PET-OMat-S (machine-learned potential) gives Li2FeCoP2 (lithium iron cobalt phosphide) [P-4m2] a formation energy per atom of -0.70 eV per atom.
DFT (PBE) gives Sc6InN7 [R-3m] a formation energy per atom of -1.58 eV per atom.